Calculated properties

We ran Meep, on r²SCAN+D4 with the gap of HSE06 on CdSb₂Se₂S₂ in Pnma, orthorhombic and found that its wire-grid polarizer extinction ratio at 365 nm is 36.8 dB and its pass-axis transmittance of the wire grid at 365 nm is 63 %.
When NiPd₃O₆ in Pbam, orthorhombic is calculated with Meep, on r²SCAN+U with the gap of HSE06, the wire-grid polarizer extinction ratio at 365 nm is 33.7 dB and the pass-axis transmittance of the wire grid at 365 nm is 64 %.
When La₈Ge₁₀Si₈O₁₃ in P3̄m1, trigonal is calculated with Meep, on r²SCAN with the gap of HSE06, the wire-grid polarizer extinction ratio at 365 nm is 23.7 dB and the pass-axis transmittance of the wire grid at 365 nm is 67 %.
We ran Meep, on r²SCAN on TiW3 in Fm-3m and found that its wire-grid polarizer extinction ratio at 365 nm is 38.7 dB and its pass-axis transmittance of the wire grid at 365 nm is 63 %.
When Ta₄N₅ in I4/m, tetragonal is calculated with Meep, on r²SCAN, the wire-grid polarizer extinction ratio at 365 nm is 13.3 dB and the pass-axis transmittance of the wire grid at 365 nm is 60 %.
When NaLi₇Mg₄Cd₄Bi₈ in I4̄m2, tetragonal is calculated with Meep, on r²SCAN+rVV10 with the gap of HSE06, the wire-grid polarizer extinction ratio at 365 nm is 59.3 dB and the pass-axis transmittance of the wire grid at 365 nm is 58 %.
When ScIr₃B in Pm3̄m, cubic is calculated with Meep, on r²SCAN, the wire-grid polarizer extinction ratio at 365 nm is 45.2 dB and the pass-axis transmittance of the wire grid at 365 nm is 61 %.